Relaxed structures from a DFT study of interstitial Si near the interface of SiO2 on Si(001) (model 3)

They can include metastable forms and reference structures, such as a clean host or a free molecule. Learned potentials proposed many of the starting structures, and made any amorphous part.

A periodic cell (H6O69Si134, charge -1, net moment 1 μB), relaxed in r2SCAN:
209
Lattice="10.8886 0 0 0 10.8886 0 0.5359 0.1607 30.0152" pbc="T T T"
O 2.814 8.192 0.137
O 8.322 2.706 0.235
Si 4.395 4.11 0.63
Si 1.66 7.103 0.607
Si 3.933 9.314 0.625
Si 1.29 1.285 0.704
Si 7.45 7.389 0.737
Si 9.14 9.092 0.717
Si 7.249 1.567 0.768
Si 9.437 3.777 0.824
Si 2.825 5.415 1.851
Si 8.326 5.54 1.935
Si 5.582 8.209 1.935
Si 2.827 0.035 1.963
Si 5.671 2.776 2.047
Si 0.089 8.213 1.959
Si 8.301 10.83 2.068
Si 0.057 2.624 2.161
Si 4.221 1.388 3.321
Si 1.493 4.094 3.323
Si 4.226 6.771 3.266
Si 1.458 9.565 3.347
Si 6.983 4.204 3.354
Si 9.716 6.795 3.369
Si 6.841 9.568 3.402
Si 9.639 1.242 3.475
Si 8.298 2.748 4.644
Si 2.852 8.152 4.644
Si 2.856 2.74 4.697
Si 0.178 5.452 4.734
Si 5.571 5.484 4.725
Si 8.283 8.173 4.686
Si 5.522 0.043 4.751
Si 0.135 10.837 4.814
Si 6.901 1.477 6.003
Si 9.696 4.016 6.006
Si 1.506 1.36 6.09
Si 4.207 4.113 6.076
Si 6.959 6.82 6.098
Si 1.5 6.852 6.099
Si 4.191 9.503 6.073
Si 9.599 9.513 6.126
Si 8.309 5.326 7.339
Si 8.248 0.125 7.359
Si 0.143 2.716 7.445
Si 5.558 2.753 7.432
Si 2.869 5.482 7.444
Si 2.836 10.862 7.442
Si 5.601 8.186 7.477
Si 10.94 8.168 7.517
Si 9.762 6.502 8.711
Si 6.813 9.777 8.744
Si 4.183 1.383 8.768
Si 9.66 1.359 8.824
Si 1.55 4.052 8.791
Si 6.943 4.08 8.807
Si 4.237 6.818 8.847
Si 1.464 9.533 8.838
Si 8.988 9.375 9.423
Si 7.992 7.396 9.823
Si 0.19 0.059 10.236
Si 5.488 0.113 10.185
Si 2.895 2.732 10.153
Si 8.293 2.722 10.182
Si 0.203 5.321 10.176
Si 5.576 5.415 10.195
Si 2.844 8.181 10.176
Si 1.577 1.398 11.549
Si 4.228 4.073 11.547
Si 1.496 6.762 11.507
Si 4.183 9.589 11.53
Si 6.871 1.418 11.56
Si 9.677 4.058 11.562
Si 9.661 9.637 11.604
Si 6.892 6.68 11.678
Si 10.928 8.063 12.813
Si 5.577 8.24 12.837
Si 11.067 2.704 12.89
Si 2.899 5.453 12.896
Si 8.186 10.892 12.87
Si 5.556 2.776 13.007
Si 8.335 5.386 12.988
Si 2.854 10.916 12.971
Si 9.591 1.334 14.119
Si 1.403 9.418 14.121
Si 4.271 6.898 14.214
Si 1.56 4.064 14.25
Si 6.883 9.531 14.288
Si 4.208 1.4 14.402
Si 6.964 4.127 14.404
Si 9.661 6.778 14.352
Si 10.875 10.741 15.398
Si 2.794 8.172 15.53
Si 8.38 2.673 15.607
Si 11.102 5.39 15.624
Si 5.757 5.762 15.661
Si 8.266 8.19 15.658
Si 5.579 10.902 15.714
Si 3.051 2.971 15.767
O 1.072 0.863 16.109
Si 10.123 3.645 16.832
Si 4.217 4.628 16.877
Si 1.792 6.558 16.916
Si 3.986 9.625 16.902
Si 9.407 9.747 16.93
Si 7.27 1.131 16.974
Si 0.833 1.992 17.245
O 2.348 2.59 17.264
Si 6.909 7.128 17.263
O 3.016 5.604 17.456
O 8.345 10.882 17.489
H 3.087 10.543 17.657
O 5.017 3.995 18.152
H 9.773 4.015 18.218
O 1.084 7.198 18.242
O 6.748 1.971 18.283
O 10.001 8.988 18.265
Si 5.371 8.528 18.383
O 11.212 1.19 18.561
Si 6.308 3.398 18.902
O 7.557 4.444 18.922
O 9.556 6.429 18.971
Si 10.619 7.664 18.976
Si 7.977 6.016 19.132
O 5.982 9.809 19.247
O 4.767 7.507 19.536
Si 10.917 1.21 20.141
O 5.832 3.14 20.413
O 9.324 1.145 20.496
O 11.033 8.1 20.482
O 0.653 2.579 20.7
O 7.703 6.317 20.725
Si 5.648 10.39 20.725
O 4.672 0.787 20.766
O 0.698 10.752 20.764
O 3.245 2.938 21.033
Si 4.553 7.661 21.137
Si 4.715 2.335 21.246
O 1.582 4.948 21.403
Si 10.934 9.416 21.415
O 7.036 10.864 21.382
O 3.026 7.254 21.483
O 4.905 9.196 21.545
Si 8.592 0.234 21.631
Si 1.771 3.329 21.581
O 9.355 9.696 21.679
O 5.505 6.676 21.99
Si 7.001 6.103 22.173
Si 2.325 6.059 22.315
O 6.979 4.545 22.641
O 5.209 2.505 22.784
O 0.797 9.154 22.813
O 8.741 0.975 23.052
O 1.511 2.824 23.091
O 3.475 5.235 23.104
O 1.343 6.673 23.435
O 7.704 6.956 23.36
Si 6.202 3.491 23.608
H 1.963 3.246 23.83
Si 0.666 8.037 23.97
O 10.017 7.719 24.252
Si 8.092 1.205 24.505
O 7.209 2.562 24.461
Si 3.916 5.118 24.645
O 5.334 4.357 24.666
Si 8.576 7.204 24.701
O 7.188 10.794 24.912
O 2.737 4.212 25.301
O 4.04 6.576 25.315
O 1.348 8.571 25.315
O 9.323 1.424 25.528
O 8.711 5.8 25.513
O 7.958 8.359 25.664
O 5.442 8.821 25.711
H 2.826 10.565 25.81
Si 6.885 9.55 25.919
O 0.756 2.692 26.152
Si 4.548 7.654 26.417
Si 2.149 9.423 26.434
Si 10.159 2.231 26.646
Si 2.035 3.567 26.609
O 9.352 3.603 26.979
Si 8.972 5.183 26.99
O 3.259 8.397 27.059
O 3.127 2.611 27.311
O 5.302 4.141 27.407
O 6.929 10.178 27.415
O 5.409 6.82 27.514
O 1.116 9.979 27.548
O 1.641 4.784 27.583
O 5.37 1.434 27.727
O 10.194 6.025 27.671
O 7.609 5.355 27.831
O 10.36 1.19 27.874
Si 4.572 2.812 28.006
Si 6.025 5.434 28.098
Si 6.151 0.224 28.49
Si 0.582 5.526 28.553
Si 11.028 10.765 28.573
O 9.92 9.728 29.148
O 1.377 6.724 29.285
H 7.682 7.323 29.319
O 5.097 10.181 29.291
O 7.212 0.933 29.468
O 4.405 3.114 29.586
O 10.902 4.435 29.587
H 2.345 2.356 29.696
O 5.757 5.352 29.696
O 0.942 0.331 29.891

A periodic cell (H6O69Si134, charge +1, net moment 1 μB), relaxed in r2SCAN:
209
Lattice="10.8886 0 0 0 10.8886 0 0.5359 0.1607 30.0152" pbc="T T T"
O 2.806 8.195 0.127
O 8.324 2.699 0.219
Si 4.398 4.107 0.614
Si 1.655 7.101 0.574
Si 3.932 9.313 0.588
Si 1.283 1.283 0.695
Si 7.249 1.564 0.745
Si 7.448 7.373 0.744
Si 9.136 9.095 0.718
Si 9.435 3.773 0.799
Si 2.814 5.413 1.826
Si 2.847 0.041 1.935
Si 8.319 5.511 1.939
Si 0.09 8.208 1.94
Si 5.567 8.204 1.911
Si 5.681 2.773 2.037
Si 8.299 10.843 2.07
Si 0.047 2.628 2.152
Si 4.218 6.76 3.239
Si 4.233 1.39 3.31
Si 1.491 4.09 3.306
Si 9.723 6.775 3.336
Si 1.479 9.561 3.3
Si 6.984 4.165 3.383
Si 6.823 9.572 3.367
Si 9.619 1.281 3.486
Si 2.852 8.151 4.616
Si 8.278 8.167 4.613
Si 0.228 0.037 4.738
Si 5.525 0.036 4.747
Si 8.289 2.738 4.749
Si 2.876 2.757 4.677
Si 0.157 5.427 4.72
Si 5.569 5.487 4.701
Si 1.529 6.795 6.046
Si 4.158 9.524 6.047
Si 9.688 9.552 5.958
Si 1.536 1.409 6.1
Si 6.891 1.4 6.095
Si 4.224 4.112 6.063
Si 9.688 4.063 6.089
Si 6.953 6.851 6.089
Si 8.306 5.411 7.432
Si 2.871 5.456 7.442
Si 0.168 8.154 7.447
Si 5.521 8.196 7.438
Si 2.842 10.887 7.441
Si 8.296 0.048 7.462
Si 0.144 2.721 7.468
Si 5.557 2.759 7.451
Si 8.548 8.422 7.722
Si 4.182 1.397 8.785
Si 1.532 4.066 8.81
Si 6.94 4.088 8.825
Si 4.211 6.817 8.836
Si 1.482 9.539 8.825
Si 9.667 1.372 8.855
Si 9.729 6.668 8.868
Si 6.796 9.61 8.878
Si 5.475 0.129 10.235
Si 2.879 2.734 10.193
Si 8.291 2.739 10.207
Si 0.224 5.355 10.24
Si 5.594 5.456 10.182
Si 2.845 8.187 10.19
Si 8.304 8.167 10.188
Si 11.025 10.886 10.198
Si 1.521 1.362 11.542
Si 9.646 9.519 11.532
Si 6.887 1.426 11.588
Si 4.252 4.096 11.56
Si 9.673 4.074 11.586
Si 1.526 6.785 11.561
Si 6.948 6.803 11.565
Si 4.173 9.587 11.562
Si 5.58 8.231 12.844
Si 8.21 10.849 12.836
Si 11.065 2.705 12.899
Si 2.924 5.454 12.927
Si 10.963 8.086 12.86
Si 5.567 2.793 13.022
Si 8.327 5.456 12.952
Si 2.845 10.933 12.984
Si 9.596 1.312 14.101
Si 4.29 6.896 14.239
Si 1.43 9.436 14.158
Si 1.569 4.062 14.259
Si 6.891 9.53 14.284
Si 4.208 1.419 14.407
Si 6.974 4.169 14.383
Si 9.667 6.795 14.363
Si 10.886 10.753 15.417
Si 2.819 8.18 15.547
Si 8.384 2.681 15.566
Si 11.106 5.393 15.623
Si 5.775 5.772 15.687
Si 8.271 8.203 15.67
Si 5.585 10.909 15.701
Si 3.056 2.981 15.788
O 1.074 0.903 16.09
Si 10.12 3.646 16.819
Si 4.223 4.638 16.9
Si 1.794 6.571 16.923
Si 4.003 9.641 16.912
Si 9.411 9.765 16.946
Si 7.267 1.155 16.958
Si 0.833 2.002 17.261
O 2.348 2.603 17.274
Si 6.922 7.142 17.283
O 3.016 5.615 17.451
O 8.347 10.911 17.463
H 3.09 10.577 17.625
O 6.745 1.999 18.249
O 5.016 4.014 18.173
H 9.718 4.024 18.184
O 1.078 7.224 18.227
O 9.989 8.998 18.271
Si 5.38 8.546 18.405
O 11.201 1.178 18.55
Si 6.313 3.41 18.916
O 7.56 4.457 18.915
O 9.567 6.433 18.961
Si 10.62 7.677 18.988
Si 7.991 6.02 19.15
O 5.99 9.829 19.251
O 4.768 7.517 19.534
Si 10.925 1.213 20.144
O 5.852 3.127 20.419
O 9.334 1.154 20.497
O 11.041 8.11 20.484
O 0.675 2.59 20.662
O 7.718 6.321 20.732
Si 5.656 10.399 20.742
O 4.673 0.789 20.776
O 0.709 10.757 20.763
O 3.26 2.954 21.023
Si 4.557 7.661 21.144
Si 4.721 2.337 21.257
O 1.588 4.954 21.401
Si 10.943 9.426 21.425
O 7.046 10.877 21.386
O 3.031 7.256 21.483
O 4.921 9.193 21.547
Si 8.603 0.244 21.638
Si 1.781 3.335 21.568
O 9.364 9.704 21.678
O 5.511 6.668 21.978
Si 7.006 6.101 22.18
Si 2.331 6.06 22.319
O 6.989 4.543 22.642
O 5.212 2.511 22.792
O 0.804 9.156 22.821
O 8.756 0.983 23.058
O 1.51 2.81 23.068
O 3.482 5.234 23.106
O 1.355 6.675 23.443
O 7.704 6.962 23.362
Si 6.211 3.494 23.614
H 1.967 3.214 23.813
Si 0.67 8.036 23.975
O 10.022 7.71 24.254
Si 8.094 1.203 24.506
O 7.215 2.562 24.47
Si 3.922 5.113 24.645
O 5.347 4.366 24.673
Si 8.579 7.201 24.699
O 7.188 10.79 24.9
O 2.753 4.19 25.301
O 4.032 6.567 25.33
O 1.344 8.573 25.325
O 9.315 1.41 25.546
O 8.703 5.794 25.512
O 7.963 8.353 25.668
O 5.443 8.817 25.707
H 2.815 10.578 25.824
Si 6.889 9.544 25.901
O 0.755 2.682 26.15
Si 4.546 7.655 26.414
Si 2.149 9.424 26.435
Si 10.158 2.226 26.645
Si 2.034 3.558 26.599
O 9.357 3.599 26.992
Si 8.961 5.175 26.983
O 3.264 8.405 27.066
O 3.111 2.606 27.337
O 5.282 4.147 27.417
O 6.937 10.175 27.404
O 5.407 6.83 27.525
O 1.634 4.781 27.57
O 1.119 9.966 27.569
O 5.378 1.442 27.723
O 10.175 6.025 27.68
O 7.603 5.345 27.839
O 10.367 1.196 27.89
Si 4.565 2.809 28.002
Si 6.018 5.439 28.089
Si 6.155 0.221 28.462
Si 0.576 5.526 28.529
Si 11.028 10.764 28.57
O 9.913 9.734 29.163
O 1.368 6.728 29.268
H 7.698 7.295 29.327
O 5.097 10.179 29.269
O 7.209 0.91 29.473
O 4.416 3.094 29.597
O 10.919 4.447 29.598
H 2.331 2.378 29.705
O 5.754 5.356 29.7
O 0.937 0.32 29.908

A periodic cell (H6O69Si134, charge +1, net moment 1 μB), relaxed in r2SCAN:
209
Lattice="10.8886 0 0 0 10.8886 0 0.5359 0.1607 30.0152" pbc="T T T"
O 2.807 8.189 0.137
O 8.314 2.707 0.229
Si 4.388 4.109 0.612
Si 1.651 7.099 0.582
Si 3.926 9.313 0.601
Si 1.271 1.283 0.693
Si 7.243 1.564 0.748
Si 7.444 7.383 0.74
Si 9.134 9.097 0.719
Si 9.429 3.777 0.808
Si 2.812 5.412 1.833
Si 2.82 0.034 1.94
Si 8.318 5.527 1.937
Si 0.086 8.207 1.947
Si 5.569 8.208 1.92
Si 5.669 2.774 2.032
Si 8.296 10.845 2.071
Si 0.041 2.625 2.156
Si 4.215 6.765 3.245
Si 4.208 1.393 3.294
Si 1.48 4.093 3.308
Si 1.458 9.562 3.323
Si 6.974 4.181 3.364
Si 9.714 6.786 3.353
Si 6.834 9.568 3.38
Si 9.625 1.267 3.491
Si 2.846 8.148 4.624
Si 5.5 0.034 4.719
Si 2.85 2.743 4.675
Si 8.298 2.764 4.71
Si 0.163 5.443 4.725
Si 5.551 5.471 4.706
Si 8.267 8.16 4.655
Si 0.15 10.854 4.784
Si 6.823 1.483 6.008
Si 4.17 9.514 6.047
Si 1.508 1.369 6.072
Si 4.191 4.109 6.062
Si 9.68 4.079 6.078
Si 1.515 6.819 6.068
Si 6.935 6.816 6.064
Si 9.617 9.503 6.056
Si 8.209 0.089 7.294
Si 0.151 2.719 7.437
Si 8.291 5.426 7.412
Si 2.856 5.463 7.439
Si 5.563 8.174 7.415
Si 2.846 10.884 7.427
Si 5.531 2.773 7.453
Si 10.985 8.168 7.459
Si 4.201 1.363 8.781
Si 9.645 1.39 8.834
Si 1.517 4.068 8.808
Si 6.945 4.088 8.81
Si 9.671 6.724 8.808
Si 4.228 6.811 8.825
Si 1.513 9.518 8.812
Si 6.884 9.563 8.823
Si 9.356 9.78 9.033
Si 5.537 0.054 10.176
Si 2.891 2.728 10.165
Si 8.272 2.73 10.209
Si 5.584 5.431 10.173
Si 11.042 5.39 10.17
Si 8.236 7.992 10.205
Si 2.859 8.164 10.187
Si 0.248 10.923 10.254
Si 1.513 6.748 11.524
Si 9.617 9.484 11.547
Si 4.192 9.576 11.539
Si 1.587 1.407 11.612
Si 6.874 1.392 11.564
Si 4.246 4.077 11.559
Si 9.679 4.073 11.563
Si 6.893 6.731 11.643
Si 8.196 10.84 12.834
Si 11.051 2.714 12.911
Si 2.907 5.437 12.915
Si 10.978 8.045 12.854
Si 5.556 8.219 12.867
Si 5.566 2.765 13.011
Si 8.332 5.41 12.974
Si 2.877 10.903 12.998
Si 9.596 1.292 14.096
Si 4.268 6.872 14.246
Si 1.431 9.415 14.152
Si 1.565 4.054 14.27
Si 6.892 9.51 14.29
Si 4.22 1.4 14.42
Si 6.967 4.132 14.393
Si 9.667 6.773 14.367
Si 10.886 10.734 15.411
Si 8.382 2.65 15.572
Si 11.103 5.379 15.638
Si 2.805 8.159 15.557
Si 5.768 5.749 15.685
Si 8.271 8.182 15.673
Si 5.592 10.889 15.713
Si 3.053 2.961 15.79
O 1.073 0.884 16.086
Si 10.116 3.623 16.821
Si 4.223 4.616 16.903
Si 1.79 6.551 16.941
Si 3.998 9.622 16.911
Si 9.417 9.742 16.945
Si 7.273 1.129 16.972
Si 0.831 1.98 17.26
O 2.345 2.582 17.275
Si 6.917 7.122 17.283
O 3.017 5.595 17.458
O 8.356 10.886 17.472
H 3.09 10.563 17.623
O 5.02 3.986 18.17
H 9.708 3.996 18.187
O 6.756 1.978 18.261
O 1.084 7.195 18.253
O 10.004 8.976 18.266
Si 5.375 8.53 18.404
O 11.199 1.155 18.548
Si 6.315 3.39 18.921
O 7.559 4.441 18.92
O 9.562 6.419 18.968
Si 10.62 7.658 19
Si 7.987 6.005 19.156
O 5.981 9.816 19.247
O 4.762 7.502 19.532
Si 10.922 1.2 20.143
O 5.85 3.113 20.423
O 9.332 1.144 20.497
O 11.03 8.1 20.496
O 0.675 2.579 20.652
O 7.712 6.31 20.737
Si 5.651 10.387 20.739
O 4.668 0.777 20.775
O 0.707 10.746 20.766
O 3.257 2.945 21.022
Si 4.549 7.649 21.142
Si 4.716 2.325 21.26
O 1.582 4.946 21.391
Si 10.939 9.419 21.435
O 7.043 10.864 21.376
O 3.021 7.249 21.479
O 4.917 9.18 21.544
Si 8.597 0.239 21.639
Si 1.777 3.327 21.562
O 9.361 9.701 21.69
O 5.499 6.652 21.975
Si 6.996 6.09 22.185
Si 2.32 6.052 22.314
O 6.98 4.532 22.644
O 5.205 2.499 22.795
O 0.804 9.152 22.829
O 8.738 0.987 23.054
O 1.501 2.805 23.062
O 3.47 5.228 23.102
O 1.34 6.665 23.434
O 7.683 6.953 23.369
Si 6.199 3.486 23.619
H 1.958 3.208 23.808
Si 0.659 8.024 23.976
O 10.006 7.706 24.238
Si 8.085 1.201 24.509
O 7.201 2.557 24.479
Si 3.909 5.111 24.643
O 5.333 4.361 24.671
Si 8.569 7.197 24.701
O 7.184 10.785 24.903
O 2.736 4.194 25.299
O 4.023 6.567 25.322
O 1.324 8.547 25.336
O 9.312 1.41 25.54
O 8.7 5.791 25.513
O 7.958 8.35 25.671
O 5.437 8.814 25.703
H 2.794 10.561 25.802
Si 6.882 9.54 25.905
O 0.748 2.68 26.152
Si 4.538 7.652 26.41
Si 2.135 9.413 26.433
Si 10.15 2.224 26.645
Si 2.027 3.556 26.6
O 9.348 3.596 26.993
Si 8.959 5.174 26.987
O 3.257 8.402 27.063
O 3.111 2.604 27.326
O 5.286 4.142 27.415
O 6.926 10.169 27.408
O 5.399 6.824 27.518
O 1.631 4.774 27.579
O 1.113 9.965 27.567
O 5.371 1.438 27.727
O 10.175 6.021 27.68
O 7.6 5.35 27.841
O 10.354 1.191 27.887
Si 4.561 2.808 28
Si 6.014 5.437 28.088
Si 6.149 0.219 28.469
Si 0.574 5.523 28.535
Si 11.019 10.761 28.569
O 9.906 9.729 29.16
O 1.367 6.724 29.274
H 7.689 7.307 29.324
O 5.093 10.182 29.283
O 7.208 0.912 29.472
O 4.402 3.1 29.592
O 10.912 4.446 29.603
H 2.324 2.369 29.698
O 5.746 5.357 29.697
O 0.921 0.321 29.907

A periodic cell (H6O69Si134, charge +2), relaxed in r2SCAN:
209
Lattice="10.8886 0 0 0 10.8886 0 0.5359 0.1607 30.0152" pbc="T T T"
O 2.814 8.195 0.141
O 8.325 2.708 0.229
Si 4.399 4.109 0.595
Si 1.656 7.103 0.568
Si 3.934 9.32 0.592
Si 1.282 1.283 0.682
Si 7.252 1.565 0.737
Si 7.45 7.377 0.734
Si 9.136 9.097 0.706
Si 9.441 3.778 0.801
Si 2.818 5.412 1.813
Si 2.833 0.039 1.938
Si 8.324 5.522 1.937
Si 0.088 8.211 1.934
Si 5.578 8.211 1.912
Si 5.678 2.777 2.023
Si 0.049 2.62 2.148
Si 8.302 10.843 2.063
Si 4.217 6.767 3.225
Si 4.228 1.395 3.292
Si 1.496 4.088 3.288
Si 9.717 6.79 3.344
Si 1.45 9.575 3.308
Si 6.988 4.166 3.367
Si 6.838 9.569 3.376
Si 9.634 1.262 3.483
Si 2.838 8.15 4.592
Si 5.54 0.06 4.728
Si 2.855 2.738 4.663
Si 8.288 2.729 4.721
Si 0.179 5.443 4.7
Si 5.54 5.456 4.683
Si 8.297 8.187 4.654
Si 0.149 10.851 4.789
Si 9.746 4.017 6.031
Si 1.521 6.821 6.045
Si 6.928 6.825 6.014
Si 4.115 9.579 5.99
Si 1.506 1.378 6.066
Si 6.918 1.397 6.092
Si 4.204 4.092 6.052
Si 9.636 9.504 6.089
Si 5.547 2.741 7.431
Si 2.851 5.446 7.421
Si 8.352 5.392 7.372
Si 0.14 8.161 7.413
Si 5.508 8.244 7.383
Si 2.825 10.9 7.434
Si 8.3 10.911 7.429
Si 0.157 2.702 7.462
Si 4.195 1.375 8.785
Si 9.655 1.362 8.833
Si 6.944 4.048 8.814
Si 1.507 4.081 8.809
Si 4.167 6.823 8.824
Si 6.924 6.803 8.774
Si 9.715 6.785 8.8
Si 1.47 9.53 8.802
Si 6.91 9.601 8.814
Si 5.527 0.06 10.178
Si 2.859 2.716 10.171
Si 8.307 2.723 10.218
Si 5.537 5.402 10.25
Si 11.038 5.408 10.182
Si 2.825 8.207 10.199
Si 8.348 8.215 10.193
Si 11.03 10.893 10.182
Si 1.517 1.357 11.544
Si 1.501 6.773 11.536
Si 4.184 9.596 11.546
Si 6.874 1.403 11.564
Si 4.189 4.032 11.623
Si 9.683 4.083 11.574
Si 6.965 6.817 11.598
Si 9.681 9.552 11.579
Si 8.202 10.862 12.849
Si 11.061 2.707 12.896
Si 2.889 5.461 12.937
Si 10.976 8.078 12.874
Si 5.565 8.238 12.851
Si 5.574 2.759 13.035
Si 8.337 5.438 12.963
Si 2.849 10.929 12.979
Si 9.594 1.32 14.107
Si 4.284 6.886 14.24
Si 1.439 9.436 14.165
Si 1.555 4.054 14.272
Si 6.893 9.525 14.29
Si 4.201 1.404 14.42
Si 6.967 4.162 14.389
Si 9.664 6.796 14.372
Si 10.887 10.755 15.419
Si 8.383 2.682 15.577
Si 11.097 5.389 15.636
Si 2.821 8.176 15.553
Si 5.769 5.768 15.69
Si 8.269 8.202 15.678
Si 5.581 10.898 15.711
Si 3.052 2.975 15.797
O 1.073 0.916 16.078
Si 10.116 3.644 16.835
Si 4.221 4.633 16.908
Si 1.79 6.569 16.93
Si 4 9.634 16.922
Si 7.263 1.153 16.965
Si 9.415 9.766 16.952
Si 0.83 1.996 17.269
O 2.346 2.599 17.279
Si 6.92 7.137 17.288
O 3.011 5.61 17.448
O 8.349 10.912 17.458
H 3.078 10.576 17.615
O 6.741 1.998 18.249
O 5.018 4.011 18.173
H 9.711 4.023 18.198
O 1.076 7.226 18.227
O 9.991 8.995 18.269
Si 5.378 8.543 18.416
O 11.194 1.158 18.543
Si 6.312 3.407 18.925
O 7.56 4.454 18.91
O 9.565 6.433 18.956
Si 10.618 7.676 18.997
Si 7.994 6.014 19.16
O 5.986 9.829 19.248
O 4.769 7.509 19.535
Si 10.928 1.206 20.144
O 5.853 3.125 20.424
O 9.338 1.15 20.498
O 11.039 8.11 20.488
O 0.685 2.588 20.635
O 7.719 6.317 20.736
Si 5.658 10.396 20.747
O 4.678 0.787 20.778
O 0.717 10.753 20.761
O 3.263 2.953 21.023
Si 4.556 7.655 21.149
Si 4.721 2.334 21.265
O 1.588 4.953 21.387
Si 10.951 9.427 21.435
O 7.053 10.868 21.379
O 3.028 7.254 21.479
O 4.924 9.187 21.544
Si 8.607 0.244 21.643
Si 1.78 3.334 21.557
O 9.373 9.707 21.69
O 5.509 6.658 21.976
Si 7.005 6.096 22.187
Si 2.327 6.056 22.314
O 6.992 4.538 22.643
O 5.214 2.507 22.798
O 0.818 9.154 22.824
O 8.749 0.991 23.058
O 1.493 2.809 23.054
O 3.478 5.229 23.099
O 1.35 6.668 23.437
O 7.696 6.96 23.366
Si 6.211 3.493 23.62
H 1.952 3.207 23.801
Si 0.671 8.029 23.974
O 10.019 7.714 24.24
Si 8.092 1.206 24.51
O 7.212 2.564 24.481
Si 3.919 5.115 24.639
O 5.346 4.371 24.671
Si 8.582 7.203 24.698
O 7.189 10.791 24.903
O 2.751 4.193 25.298
O 4.027 6.57 25.321
O 1.338 8.555 25.332
O 9.315 1.409 25.549
O 8.712 5.795 25.51
O 7.968 8.353 25.67
O 5.445 8.816 25.698
H 2.804 10.574 25.807
Si 6.89 9.541 25.898
O 0.756 2.681 26.144
Si 4.545 7.657 26.404
Si 2.147 9.42 26.428
Si 10.16 2.228 26.642
Si 2.034 3.556 26.592
O 9.363 3.601 26.997
Si 8.965 5.177 26.981
O 3.269 8.409 27.064
O 3.112 2.604 27.331
O 5.287 4.144 27.413
O 6.933 10.166 27.406
O 5.405 6.829 27.517
O 1.634 4.774 27.573
O 1.125 9.964 27.57
O 5.38 1.44 27.72
O 10.175 6.026 27.687
O 7.606 5.348 27.837
O 10.372 1.201 27.893
Si 4.567 2.807 27.991
Si 6.02 5.44 28.076
Si 6.158 0.221 28.457
Si 0.58 5.527 28.525
Si 11.031 10.765 28.562
O 9.912 9.735 29.157
O 1.376 6.731 29.264
H 7.689 7.289 29.322
O 5.102 10.191 29.284
O 7.214 0.913 29.468
O 4.416 3.092 29.59
O 10.93 4.459 29.612
H 2.334 2.374 29.691
O 5.755 5.36 29.691
O 0.933 0.314 29.911
